AM05 run on Pb3HfTiO7 (space group I4mm) finished: theoretical band gap = 1.45 eV
PBE0@PBE run on calcium dichloride (space group Fm-3m) finished: theoretical band gap = 7.18 eV; vs observed: CaCl2 (Pnnm): band gap = 10.5 eV (single crystal, XPS and quantum yield)